Simulation summary

Ta4V3Rh in P4/mmm, tetragonal, Mo on the vanadium site (Mo_{V}) (site 3 of 3), 1 of 12 replaced
functional: r2SCAN meta-GGA
substitution energy E_sub: -0.45 eV

Fe2Mn in P-3m1
functional: vdW-DF2
magnetic moment per atom: 1.68 μB per atom

In2AlTe4 in I-42m, tetragonal
functional: GGA-PBEsol
density of states within about 0.4 eV of the Fermi energy: 0.288 states/eV per atom
stiffness matrix element C11: 47.57 GPa
stiffness matrix element C12: 15.22 GPa
stiffness matrix element C13: 15.27 GPa
stiffness matrix element C33: 12.33 GPa
stiffness matrix element C44: 14.50 GPa

BaIr2BAs(100) slab in I4mm, tetragonal, 9.9 Å thick layer
functional: PET-OMAD-S (machine-learned potential)
surface energy γ: 1.31 J/m²

Co8Au in I4/mmm
functional: r2SCAN meta-GGA
stiffness matrix element C13: 170.9 GPa
stiffness matrix element C33: 281.3 GPa
stiffness matrix element C44: 132.5 GPa
largest on-site spin moment: 1.942 μB
Poisson's ratio (Hill): 0.306
longitudinal sound velocity vl (polycrystalline): 5.497 km s⁻¹

Y3SnTe2 in Immm, orthorhombic, I on the Te site (I_{Te}), 5.56% I-doped
functional: r2SCAN meta-GGA
lattice constant a: 4.401 Å
unit cell dimension b: 6.180 Å
cell length c: 13.21 Å
mean dopant-site bond length (CN = 6): 3.255 Å
change in average atomic volume: 0.224 %

In4Sn(101) slab in P4/nbm, tetragonal, 9.2 Å thick layer
functional: HSE06 hybrid DFT
WF: 4.00 eV

BaCu2Al, (11-20) slab, ~13 Å thick, indexed on the ordered crystal's axes
functional: HSE06 hybrid DFT
calculated bandgap energy: 0.00 eV

MoCoRhCu in I-4m2, tetragonal
functional: r²SCAN+rVV10
density of states within about 0.4 eV of the Fermi energy: 0.653 states/eV per atom
mixing energy relative to MoRh2Cu and MoCo2Cu in the I4/mmm structure: 21.16 meV atom⁻¹

Pd3In2S2 in R-3m, rhombohedral, neutral interstitial O (O_{i}), supercell size: 28 atoms
functional: DFT-LDA
density of states within about 0.4 eV of the Fermi energy: 0.414 states/eV per atom

TaPtZn2 in P4mm, tetragonal
functional: HSE06 hybrid DFT
density of states within about 0.4 eV of the Fermi energy: 0.251 states/eV per atom

Ba2HfO4(001) slab in I4/mmm, tetragonal, 13.3 Å thick layer
functional: r2SCAN meta-GGA
ionisation energy: 3.82 eV

Zr2AuAg in P4mm, tetragonal
functional: GGA-PBEsol
θD from the mean sound velocity: 294.4 K

Mg2GaPN4 in Pmn21, orthorhombic
functional: GGA-PBEsol
static dielectric constant: 9.2

ScHfTaO6(100) slab in P42nm, tetragonal, 7.2 Å thick layer
functional: r²SCAN+D3(BJ)-ATM
surface energy γ: 1.53 J/m²

Sc2SbBi(010) slab in Pbcm, orthorhombic, 10.8 Å thick layer
functional: HSE06 hybrid DFT
remark: doubtful: it includes the strain energy of another functional's geometry
surface energy γ: 0.88 J/m²